DFT results

## ordered GaAs0.2Sb0.8 (Imm2), +1.5% uniaxial strain along [100]
DFT (PBE) results
remark: doubtful: the gap is so narrow that the bands may be crossed or inverted
calculated min. direct gap: 0.039 eV
experimental value: unstrained GaAs0.2Sb0.8 (alloy, F-43m): band gap = 0.68 eV (polycrystal, 300 K, optical)